Calculated properties

According to r²SCAN, Mg2IrIn in I-4m2 has an Ir 5d orbital occupancy per atom of 8.5, a DOS-weighted average of E − EF over occupied Ir 5d states of -2.27 eV, an In 5s orbital occupancy per atom of 1.4, a DOS-weighted average of E − EF over occupied In 5s states of -6.52 eV, an In 5p orbital occupancy per atom of 3.1 and a DOS-weighted average of E − EF over occupied In 5p states of -3.29 eV. According to r²SCAN, Ba2Pt3ZnSn4 in P-4m2 has a Ba 5p orbital occupancy per atom of 6.0, a DOS-weighted average of E − EF over occupied Ba 5p states of -13.39 eV, a Pt 5d orbital occupancy per atom of 9.2, a DOS-weighted average of E − EF over occupied Pt 5d states of -3.23 eV, a Zn 3d orbital occupancy per atom of 10 and a DOS-weighted average of E − EF over occupied Zn 3d states of -7.50 eV. According to r²SCAN, SrAg2Sn2 in C2/m has an Ag 4d orbital occupancy per atom of 9.8, a DOS-weighted average of E − EF over occupied Ag 4d states of -5.02 eV, a Sn 5s orbital occupancy per atom of 1.6, a DOS-weighted average of E − EF over occupied Sn 5s states of -7.45 eV, a Sn 5p orbital occupancy per atom of 3.4 and a DOS-weighted average of E − EF over occupied Sn 5p states of -2.41 eV. At the r²SCAN+U+rVV10 level, K2MoOCl5 in Pnma shows a Cl 3p orbital occupancy per atom of 5.5 and a VBM-referenced center of mass of the occupied Cl 3p partial DOS of -1.59 eV.